MS2 predicts that the Zr-Rh-In compound Zr3Rh2In3 (P-62m) has a formation energy of -0.66 eV atom⁻¹. PBEsol predicts that WTiSi3C5 (P3m1) (-2.4% uniaxial strain along [11-20]) has a calculated energy band gap of 0.00 eV. PBEsol+SOC gives BaIr2As2 (I4/mmm) an average DOS within approximately ±0.4 eV of the Fermi level of 0.506 states/eV per atom. HSE06 gives Mo3Ni (Pm-3n) a volume of 14.1 Å^3/atom. HSE06 gives lanthanum tin oxide (La3SnO) (Pm-3m) (+1.6% biaxial strain in the (001) plane, other dimensions held) a softest optical mode frequency at q = 0 (negative if unstable) of 84.95 cm⁻¹. N12 predicts that hafnium tin oxide (HfSn2O6) (P-31m) (+2.4% uniaxial strain along [0001]) has a static relative permittivity of 17.5. optB88-vdW gives ordered In0.25Ga0.5Al0.25Sb (P-42m) (-1% biaxial strain in the (001) plane) a volume of 31.7 Å^3/atom. r²SCAN gives the Mo-Au-Zn compound MoAu6Zn (P4/mmm) a softest optical mode frequency at q = 0 (negative if unstable) of 51.24 cm⁻¹. HSE12+SOC predicts that the Sr-La-Al compound Sr2LaAl9 (R-3m) has an average DOS within approximately ±0.4 eV of the Fermi level of 0.359 states/eV per atom. r2SCAN+D3(BJ) gives yttrium lutetium boride (YLuB2) (P-1) a formation energy of -0.48 eV atom⁻¹. LDA predicts that cesium silver thallium chloride (CsAg2TlCl4) (P2/m) (remark: doubtful: it relaxed to a cell whose proportions differ from the given one's by over 8%) has a volume of 25.1 Å^3/atom. r²SCAN gives lithium gadolinium platinum germanide (LiGdPtGe2) (I-4m2) a S-wave velocity of the polycrystalline material of 2.454 km s⁻¹ and a Debye temperature (elastic) of 311.0 K. LDA predicts that HfWS2Te2 (P-6m2) (remark: without LO-TO splitting) has a highest-frequency Γ mode without LO–TO splitting of 369 cm⁻¹. PBEsol gives ordered Y2In1.5Ga0.5Se (Pm) (+0.8% uniaxial strain along [010]) a volume of 24.0 Å^3/atom. PBEsol gives indium aluminum antimonide (In2AlSb3) (C2221) a formation energy of -0.09 eV atom⁻¹. PBEsol gives copper thallium aluminum telluride (Cu2TlAlTe4) (I-42m) a bulk elastic modulus of 51 GPa.